Simulation summary

| crystal | functional | remark | atomic exchange rate per path, adatom with surface atom, at 25 °C [s⁻¹] | atomic exchange rate per path, adatom with surface atom, at 100 °C [s⁻¹] | atomic exchange rate per path, adatom with surface atom, at 250 °C [s⁻¹] | atomic exchange rate per path, adatom with surface atom, at 400 °C [s⁻¹] |
|---|---|---|---|---|---|---|
| lone Cu adatom on an Mo-doped Cu(111) surface (1/4 of top-layer sites substituted) | transition-state theory on r2SCAN+rVV10 with PBEsol's prefactor | not checked against measurements; the added element's arrangement is assumed; the prefactor is assumed, and may be tenfold off | 910 | 72000 | 1e+07 | 1.6e+08 |
| lone Mo adatom on an Mg-doped Mo(110) surface (1/4 of top-layer sites substituted) | transition-state theory on r2SCAN+rVV10 | not checked against measurements; the added element's arrangement is assumed; the prefactor is assumed, and may be tenfold off | 4.5e-20 | 1.5e-13 | 4.1e-06 | 0.054 |